DFT results

compound & symmetry & method & remark & mixing energy relative to SnS and SnSe in the P21/m structure [meV/atom] \\
\hline
Sn4SeS3 & Cm & hybrid DFT (HSE06) & doubtful: it includes the strain energy of another functional's geometry & 1.79 \\